Calculated properties

Within PBEsol on r2SCAN geometries, Sn impurity in TaC in Fm-3m, #225 (rich limits from the elemental reference phases or the onset of spontaneous vacancy formation, neglecting secondary compound phases) (remark: the same calculation in r2SCAN missed its lab check) is found to have a Q (V_Ta mechanism, equilibrium, Ta-rich, from the most stable site) of 8.54 eV, an activation energy for C-vacancy-mediated diffusion at equilibrium under Ta-rich conditions, referenced to the most stable site of 6.25 eV, an activation energy for Ta-vacancy-mediated diffusion at equilibrium under C-rich conditions, referenced to the most stable site of 8.11 eV and a Q (V_C mechanism, equilibrium, C-rich, from the most stable site) of 7.54 eV.
Within DFT-r2SCAN, Fe impurity in TaSi2 in P6222, #180 (rich limits from the elemental reference phases or the onset of spontaneous vacancy formation, neglecting secondary compound phases) (remark: this method missed its lab check; this route is in doubt) is found to have a Q (V_Ta mechanism, equilibrium, Ta-rich, from the most stable site) of 10.52 eV and an activation energy for Ta-vacancy-mediated diffusion at equilibrium under Si-rich conditions, referenced to the most stable site of 7.39 eV.
Within PBEsol on r2SCAN geometries, Cr impurity in TaN in P-62m, #189 (rich limits from the elemental reference phases or the onset of spontaneous vacancy formation, neglecting secondary compound phases) (remark: the same calculation in r2SCAN missed its lab check; may not be converged with the cell's size; this route is in doubt) is found to have a Q (V_Ta mechanism, equilibrium, Ta-rich, from the most stable site) of 7.43 eV and an activation energy for Ta-vacancy-mediated diffusion at equilibrium under N-rich conditions, referenced to the most stable site of 4.75 eV.